Calculated properties

shorted FeCAP made of (001)-oriented Pca21 Hf0.5Zr0.5O2 and (111)-oriented, titanium-terminated TiN electrodes, 8 cation planes thick, ordered alloy, rock-salt TiN strained to fit the film, abrupt single-domain model, polarization counted from cubic fluorite, with 1 O added for each outermost cation at its top interface, polarized away from the top interface by PBEsol with a finer k-mesh on r2SCAN+rVV10 geometries (remark: the same calculation in HSE06 missed its lab check; the film became distorted at an interface) => electron Schottky barrier height with polarization pointing toward the interface 0.28 eV
cubic MgO [Fm-3m], H in an interstitial position adjacent to substitutional Al on the Mg site, charge +1, spin 1/2, about Cs symmetry, nucleus: Mg with 1 H at 1.84 Å and 6 O at 2.03 to 2.43 Å, 1.84 Å from the atom with the most spin by HSE06 (remark: this charge is never the stable one) => ²⁵Mg nuclear quadrupole coupling constant 3.87 MHz, η_EFG 0.38, net unpaired spin inside the atomic Voronoi polyhedron 0.002 electrons, net p-electron spin within the atom's projector augmented-wave sphere 0.002 electrons, Nd↑ − Nd↓ in the atom's PAW sphere 0.003 electrons
α-quartz SiO2(10-10) with 7.6 vicinal silanols per 100 Å², etch step (*O)3SiF + HCl(g) → (*O)2SiClF + *OH (HCl breaking the Si-O back bond), 1.31 nm² surface cell by rev-vdW-DF2//r2SCAN+rVV10 (remark: not checked against measurements) => binding energy of the reactant to the surface (negative if bound) -0.49 eV, product energy relative to the separated reactants 0.21 eV
Ga-Zn-O in the amorphous phase (Ga:Zn at. ratio 1:2), O atom (bonded to 1 Ga and 3 Zn at 1.84 to 2.05 Å), defect-free quenched configuration #4 by LAK on r2SCAN geometries (remark: such values missed their lab check; a learned potential made the glass) => ¹⁷O NMR quadrupolar coupling parameter C_Q -2.00 MHz